DFT results

According to r2SCAN, Pd3Se4 (C2/m) has an E_form of -0.3 eV/atom.
At the PBEsol level, a nickel-for-copper substitution (Ni_Cu) in MgPtCuIn (F-43m) (1 in 8) shows a N(E) within ~0.4 eV of E_F of 0.325 states/eV per atom.
At the PBEsol level, neutral tellurium on the sulfur site (Te_S) (site 1 of 3) in Zn6S3Se2Te (Cm) (36-atom cell, from the pure elements) shows a defect formation energy of 1.1 eV.
At the rVV10 level, a free-standing 2D crystal of InSb3STe5 (Cm) (1 layer) (remark: doubtful) shows an ionization potential (IP) of 5.3 eV.
According to HISS, HfZrCS (R3m) has a N(E) within ~0.2 eV of E_F of 0.076 states/eV per atom.
According to BEEF-vdW, neutral calcium on the barium site (Ca_Ba) (site 1 of 4) in Ba9SrCa2 (P4/mmm) (24-atom cell) has a N(E) within ~0.4 eV of E_F of 1.554 states/eV per atom.
At the r2SCAN level, an antimony-for-tellurium substitution (Sb_Te) (site 1 of 2) in ScInTe2 (R3m) (1 in 14) shows a N(E) within ~0.4 eV of E_F of 0.128 states/eV per atom.
According to WC, the ordered Cd0.5Zn0.5S0.75Te0.25(11-20) surface (R3m) (6.1 Å film) has a CBM depth below vacuum of 3.7 eV.
According to HSE06, the Fe2Pt4Ni3(110) surface (C2/m) (10.2 Å film) has a WF of 4.5 eV.
According to r2SCAN, a lithium-for-silver substitution (Li_Ag) in La2NiAgZn (P21/m) (25% Li) has an a of 7.364 Å, a b of 4.578 Å, a length of lattice vector c of 7.621 Å, a doped-site bond distance d_avg, averaged over the 3 nearest neighbours of 2.688 Å and a per-atom volume change ΔV/V_0 of 0.720 %.
At the HSE06 level, VIrRh4 (Cmmm) shows a N(E) within ~0.4 eV of E_F of 0.536 states/eV per atom.
According to revTPSS, a neutral rubidium interstitial (Rb_i) in RbNaAgSb (P21/m) (32-atom cell, from the pure elements) (remark: doubtful: it includes the strain energy of another functional's geometry) has a defect formation energy of 1.3 eV.
At the HSE06+D3 level, a free-standing 2D crystal of ordered Hf0.8Zr0.2S1.6Te0.4 (C2/m) (1 layer) shows a cleaving energy of 0.2 J/m^2.
At the r2SCAN level, Sc substituting for K in rhombohedral KNbO3 (R3m) (1 in 7) shows an a of 5.676 Å, a length of lattice vector c of 6.952 Å and a per-atom volume change ΔV/V_0 of -0.744 %.
At the PBEsol level, a neutral vacancy on the yttrium sublattice (V_Y) in lanthanum yttrium oxide (LaYO3) (P-6m2) (45-atom cell) (remark: doubtful: the moment doesn't fit the electron count, so bands are partly filled on this k-mesh) shows a net μ_spin per cell of 2.86 μ_B and a highest spin moment of any atom of 0.135 μ_B.
According to HISS, a tantalum-for-vanadium substitution (Ta_V) (site 4 of 4) in HfV8Mo3 (P3m1) (1 in 24) has a N(E) within ~0.4 eV of E_F of 0.408 states/eV per atom.
According to PBEsol, the GaAlNSb(010) surface (Cc) (7.5 Å film) has a calculated min. direct gap of 0.597 eV.
At the PBEsol+DMFT level, a tin-for-bismuth substitution (Sn_Bi) in FeBi2 (I4/mcm) (1 in 16) shows a long-time d-shell moment in the paramagnet (maximum over sites) of 2.077 μ_B and a maximum short-time (τ = 0) d-shell moment of 2.446 μ_B.
According to HSE06, a neutral copper interstitial (Cu_i) in ordered AlP0.2As0.4Sb0.4 (R3m) (40-atom cell) (remark: doubtful) has a net μ_spin per cell of 0.500 μ_B and a highest spin moment of any atom of 0.058 μ_B.
According to optB86b-vdW, Ta3MnRu2 (P4/mmm) has a N(E) within ~0.4 eV of E_F of 0.822 states/eV per atom.
According to SG4, the Ag2PbBr4(110) surface (C2/m) (12.7 Å film) (remark: doubtful: it includes the strain energy of another functional's geometry) has a γ_surf of 0.1 J/m^2.
According to r2SCAN, the V9W(010) surface (P21/m) (6.3 Å film) has a γ_surf of 2.8 J/m^2.
According to PBEsol, the SrCa2O3(10-10) surface (P-3m1) (6.0 Å film) has a γ_surf of 1.8 J/m^2.
At the HSE06 level, SrPbCuO2F2 (Cmcm) shows a calculated electronic band gap of 0.0 eV.
At the r2SCAN level, an indium-for-mercury substitution (In_Hg) in Ag2HgSnS2Te2 (C2) (1 in 4) shows an a of 13.76 Å, a b of 6.133 Å, a length of lattice vector c of 6.118 Å, a doped-site bond distance d_avg, averaged over the 4 nearest neighbours of 2.683 Å and a per-atom volume change ΔV/V_0 of 0.898 %.
According to PBEsol, CrCoIr2 (P4/mmm) has a bulk modulus B of 314 GPa.
At the r2SCAN level, an iodine-for-tellurium substitution (I_Te) in Sc4As3Te (Cmmm) (1 in 4) shows a N(E) within ~0.4 eV of E_F of 0.330 states/eV per atom.
According to PBEsol, a neutral vacancy on the chlorine sublattice (V_Cl) (site 2 of 3) in TlZnCl3 (Cc) (30-atom cell) has a net μ_spin per cell of 1 μ_B and a highest spin moment of any atom of 0.155 μ_B.
At the vdW-DF-cx level, the Ta3W2Mo(110) surface (P4/mmm) (4.5 Å film) shows a WF of 4.4 eV.
According to HSE06, Ag2Cu (P4/nmm) has a N(E) within ~0.4 eV of E_F of 0.242 states/eV per atom.
At the PBEsol level, the zeta′-Au5Sn(10-10) surface (7.4 Å film) shows a γ_surf of 1.0 J/m^2.
At the HSE06 level, Sc3Zn4Sn2 (P-62m) shows a bulk modulus B of 82 GPa.